Calculated properties

rhombohedral titanium niobium phosphate (R3c), electron carriers; HSE06 + SOC (remark: The electrons are so heavy that they may hop rather than move in bands, which the calculation assumes); S (300 K, doping 1e+18 cm⁻³) -731 uV/K; S (300 K, doping 1e+19 cm⁻³) -533 uV/K; S (300 K, doping 1e+20 cm⁻³) -336 uV/K; S (300 K, doping 1e+21 cm⁻³) -145 uV/K